Simulation summary

* isolated system of one neutral zirconium atom and one neutral cadmium atom, lowest state found, E_int/Vnn, with Vnn the nuclear repulsion energy: scalar-relativistic r2SCAN (remark: not checked against measurements; r2SCAN's free Zr atom has a configuration that isn't the lowest in CCSD(T)) screening function φ(1.1 Å) 0.00552, screening function φ(1.2 Å) 0.00399, screening function φ(1.3 Å) 0.00290, screening function φ(1.4 Å) 0.00213, screening function φ(1.5 Å) 0.00157, screening function φ(1.6 Å) 0.00115
* isolated system of one neutral vanadium atom and one neutral zinc atom, lowest state found, E_int/Vnn, with Vnn the nuclear repulsion energy: scalar-relativistic r2SCAN (remark: not checked against measurements; r2SCAN's free V atom has a configuration that isn't the lowest in CCSD(T)) screening function φ(1.5 Å) 0.00156, screening function φ(1.6 Å) 0.00111, screening function φ(1.8 Å) 0.000538, screening function φ(2 Å) 0.000189, screening function φ(2.2 Å) -7.66e-06, screening function φ(2.4 Å) -0.000104